Simulation summary

1. CaBi2O4 (space group C2/c): r2SCAN meta-GGA total magnetic moment per atom 0.0 μB/atom
2. YN (space group No. 216): r2SCAN meta-GGA bulk modulus K 118 GPa
3. Ti3Nb2Ge3 (space group No. 193): a learned potential, on slabs that it relaxed and DFT didn't Wulff-averaged surface energy from slabs optimized by a machine learning interatomic potential without DFT relaxation 2.27 J m⁻², area fraction of the dominant facet family in the Wulff shape (MLIP-relaxed slabs, no DFT relaxation) 31 %, equilibrium crystal shape (ECS) flatness (slabs relaxed by ML potential, not DFT) 1.16, elongation of the Wulff polyhedron based on surface slabs relaxed by a machine-learned force field instead of DFT 1, Wulff shape sphericity (MLIP-relaxed slabs, no DFT relaxation) 0.97
4. (1 0 1) Y4Fe3Al16 surface (space group No. 123): r2SCAN meta-GGA vacuum work function 4.1 eV
5. Ca4ZnO5 (space group No. 12): r2SCAN meta-GGA stabilisation energy of the self-trapped hole relative to the delocalised hole 0.55 eV, self-trapped hole (STH) level above Ev 1.57 eV
6. 24R-SiC (space group No. 160), Mg-on-Si substitution (MgSi): the study of a defect in HSE06 (with r²SCAN's lattice and size correction) HSE06 donor ionization energy 2.40 eV, defect acceptor ionization energy EA − EV calculated with HSE06 0.80 eV, distance of the deepest charge transition level from the closer band edge, calculated with HSE06 1.26 eV
7. ZnZrN2 (space group No. 141): r2SCAN meta-GGA atomic volume 12 Å³ per atom
8. Lu3Os2Ga9 (space group Immm): r2SCAN meta-GGA mass density 10.66 g/cc, energy relative to competing phases 36 meV per atom, cohesive energy 4.41 eV atom⁻¹, DOS(EF) 0.26 per eV per atom